DFT results

[r2SCAN+rVV10] Mg4 cluster adsorbed on Si(111) with 1 ML H (H to top Si atom ratio of 1:1) (remark: this method missed its lab check; reactions weren't searched for, so a lower one may exist): energy of the configuration with broken surface bonds relative to the lowest-energy intact one = -0.51 eV